Simulation summary

PBE+D3(BJ) run on In2Al3P2As3 (Cm) finished: directionally averaged hole effective mass (harmonic mean) = 0.200 mₑ
DFT-PBE run on monoclinic Zn4Sr7BaS12 (Pm) finished: directionally averaged hole effective mass (harmonic mean) = 0.714 mₑ, energy of mixing ΔE_mix (reference states: Sr2ZnS3 and Ba2ZnS3, both in space group Pnma) = 1.073 meV/atom
GLLB-SC run on ordered Hf0.75Zr0.25Se2, freestanding sheet finished: directionally averaged hole effective mass (harmonic mean) = 0.218 mₑ
DFT (LDA) run on alpha-zirconium nitride bromide, freestanding sheet, 3-layer-thick film finished: directionally averaged hole effective mass (harmonic mean) = 0.484 mₑ
PBE+D3(BJ) run on rhombohedral CdCl2 (cadmium(II) chloride) (R-3m), freestanding sheet, 2-layer-thick film (remark: doubtful) finished: directionally averaged hole effective mass (harmonic mean) = 1.155 mₑ
DFT-PBEsol run on trigonal Sn3Si5GeC9 (P31m) finished: directionally averaged hole effective mass (harmonic mean) = 0.471 mₑ, Hill-averaged shear modulus GH = 130.8 GPa, Hill-averaged Young's modulus = 316.4 GPa, energy of mixing ΔE_mix (reference states: SnSi2C3 and SnGe2C3, both in space group P3m1) = -0.561 meV/atom
DFT (LDA) run on orthorhombic BN (boron nitride) (Fmm2), freestanding sheet, 1-layer slab finished: directionally averaged hole effective mass (harmonic mean) = 0.626 mₑ
DFT (LDA) run on monoclinic ZrHfP2Cl2 (Pm) (remark: doubtful) finished: directionally averaged hole effective mass (harmonic mean) = 1.391 mₑ
r2SCAN+rVV10 run on orthorhombic Sn3MgO4 (Pmm2) finished: directionally averaged hole effective mass (harmonic mean) = 0.611 mₑ
rev-vdW-DF2 run on rhombohedral GeSb2Se4 (R3m) (remark: doubtful: the gap is so narrow that the bands may be inverted) finished: directionally averaged hole effective mass (harmonic mean) = 0.161 mₑ
SCAN run on rhombohedral NaSbSeTe (R3m) (remark: doubtful) finished: directionally averaged hole effective mass (harmonic mean) = 0.476 mₑ
r2SCAN+D3(BJ)-ATM run on tetragonal LaSi2TaO8 (I-4m2) finished: directionally averaged hole effective mass (harmonic mean) = 1.239 mₑ, Hill-averaged shear modulus GH = 73.86 GPa, Hill-averaged Young's modulus = 197.5 GPa, C11 = 371.8 GPa, C12 = 52.95 GPa, C13 = 133.1 GPa
mBJ run on triclinic Cd3CaC4O12 (P-1) finished: directionally averaged hole effective mass (harmonic mean) = 3.040 mₑ
DFT-r2SCAN run on Sc3AlInN5 (Cm) finished: directionally averaged hole effective mass (harmonic mean) = 0.514 mₑ, energy of mixing ΔE_mix (reference states: Sc3In2N5 and Sc3Al2N5, both in space group C2/m) = 22.47 meV/atom
rev-vdW-DF2 run on orthorhombic ordered Sn0.5Ge0.5Se (Pmc2_1), freestanding sheet, 1-layer slab finished: directionally averaged hole effective mass (harmonic mean) = 0.212 mₑ
DFT-r2SCAN run on monoclinic Nb4LiNa3O12 (C2) finished: directionally averaged hole effective mass (harmonic mean) = 3.344 mₑ, highest phonon frequency at q = 0 for the cell used in the calculation = 804.8 1/cm
DFT-PBE run on monoclinic Zr2BiNaO6 (C2/m) finished: directionally averaged hole effective mass (harmonic mean) = 1.718 mₑ
DFT-r2SCAN run on tetragonal Ag3CuLi4S4 (I-42m) finished: directionally averaged hole effective mass (harmonic mean) = 0.288 mₑ, Hill-averaged shear modulus GH = 20.64 GPa, Hill-averaged Young's modulus = 55.57 GPa, highest phonon frequency at q = 0 for the cell used in the calculation = 385.5 1/cm, energy of mixing ΔE_mix (reference states: LiCuS and LiAgS, both in space group P42/mmc) = 2.37 meV/atom
PBE+D3(BJ) run on hexagonal gallium monosulfide, freestanding sheet, 1-layer slab (remark: doubtful) finished: directionally averaged hole effective mass (harmonic mean) = 3.530 mₑ
DFT-PBE run on orthorhombic Cd3ZnSSeTe2 (Pmm2) finished: directionally averaged hole effective mass (harmonic mean) = 0.147 mₑ, Hill-averaged shear modulus GH = 16.31 GPa, Hill-averaged Young's modulus = 43.49 GPa, highest phonon frequency at q = 0 for the cell used in the calculation = 248.5 1/cm, energy of mixing ΔE_mix (reference states: Cd4SSeTe2 and Zn4SSeTe2, both in space group Pmm2) = 6.466 meV/atom, νH = 0.334
DFT-r2SCAN run on rhombohedral GaYO3 (R-3c) finished: directionally averaged hole effective mass (harmonic mean) = 1.259 mₑ
DFT (LDA) run on monoclinic ordered Mg0.5Zn0.5Cl2 (C2/m), freestanding sheet, 2-layer-thick film (remark: doubtful) finished: directionally averaged hole effective mass (harmonic mean) = 0.997 mₑ
DFT-r2SCAN run on monoclinic Zn3HgTe2Se2 (Cm) finished: directionally averaged hole effective mass (harmonic mean) = 0.243 mₑ, energy of mixing ΔE_mix (reference states: HgZn3Se4 and HgZn3Te4, both in space group Cm) = 29.22 meV/atom
DFT-PBE run on SnGeSi2O8 (Immm) finished: directionally averaged hole effective mass (harmonic mean) = 1.498 mₑ, energy of mixing ΔE_mix (reference states: GeSiO4 and SnSiO4, both in space group Cmmm) = 20.92 meV/atom